Simulation summary

Crystal & Symmetry & Method & Density [g/cm³] & Energy above competing phases [meV/atom] \\
\hline
CuSiO$_3$ & No. 26 & r²SCAN+U & 4.05 & 43 \\